Calculated properties

We ran PBEsol on MgCu4In (space group F-43m) (remark: not checked against measurements) and found that its λ is 0.348, its transport electron-phonon coupling constant λ_tr is 0.345 and its logarithmically averaged phonon energy ħω_log is 13.6 meV.
We ran HSE06 ΔSCF on an In atom (bonded to 6 O at 2.11 to 2.26 Å; 0.3 Å into the amorphous HfO2 from the interface) in a stack of amorphous In2O3 capped with amorphous HfO2 (remark: atoms' shifts narrowly missed their lab check; one small model of the interface; includes this model's interface dipole) and found that its In 3d CLS vs. mean BE inside a-In2O3 is 0.13 eV.